Simulation summary

Compound; Symmetry; Theory; mh at 22° to the (100) plane normal [m0]; Effective hole mass along a direction 18 degrees from the crystallographic b axis [m0]
triclinic B4 K2 O7; P1̄; r2SCAN; 6.6; 15